formula  space group  functional  elastic modulus C<sub>11</sub> [GPa]  elastic modulus C<sub>12</sub> [GPa]  elastic modulus C<sub>13</sub> [GPa]  elastic modulus C<sub>33</sub> [GPa]  elastic modulus C<sub>44</sub> [GPa]
LaCu<sub>2</sub>BiO<sub>2</sub>Te<sub>2</sub>  P4mm  r2SCAN  140.8  43.39  50.12  89.76  -114.7
NaLiSe  R-3m  PBEsol  63.27  15.96  5.89  47.09  -0.44